Computed values

2H-AlN, oxygen–titanium complex (O_N–Ti_Al), charge -1, spin 3/2, about C1 symmetry, nucleus: Al with 4 N at 1.87 to 1.90 Å, 5.3 Å from the atom with the most spin; HSE (remark: the isotropic part lacks core polarization); isotropic ²⁷Al HFCC: 8.28 MHz; ²⁷Al dipolar hyperfine coupling b (A∥ = a_iso + 2b): 0.51 MHz
theta-Al2O3, fluorine–magnesium complex (F_O–Mg_Al), charge +1, spin 1/2, on the O site with 3 Al at a mean 1.83 Å and the Al site with 6 O at a mean 1.93 Å, about C1 symmetry, nucleus: Al with 6 O at 1.87 to 1.98 Å, 1.98 Å from the atom with the most spin; HSE (remark: HSE06, which gave the structure, may spread the hole too far; the isotropic part lacks core polarization); isotropic ²⁷Al HFCC: -15.0 MHz; ²⁷Al dipolar hyperfine coupling b (A∥ = a_iso + 2b): 1.00 MHz